{"formula": "Ti2CO2", "sg": "I-4m2", "case": "+1% uniaxial strain along [100]", "xc": "DFT-PBEsol", "V/N [Å^3/atom]": 12.6}